Computed values

| Crystal | Symmetry | Case | Method | Remark | Result |
|---|---|---|---|---|---|
| NbMo3S8 | P-6m2 | -3% biaxial strain in the (0001) plane | GFN1-xTB (tight binding) | doubtful: it relaxed to a cell whose proportions differ from the given one's by over 8% | mean atomic volume 16 Å^3/atom |
| GeSi3O8 | P2/m | -1% biaxial strain in the (001) plane | GLLB-SC | - | hole effective mass (harmonic mean over directions) 1.513 m_0 |
| monoclinic InGaScAlO₆ | Cm | -1.5% uniaxial strain along [010] | DFT-PBEsol | - | lattice constant a 11.81 Å; lattice parameter b 3.055 Å; unit cell dimension c 6.478 Å; density 5.229 g/cm³; mean nearest-neighbour (NN) spacing 1.913 Å; distance from oxygen to the closest atom in its first coordination shell 1.792 Å |
| Ca2H2ClBr | P4mm | -3% biaxial strain in the (001) plane, other dimensions held | PBE+D3(BJ) | without LO-TO splitting | top zone-centre optical mode 1085 1/cm |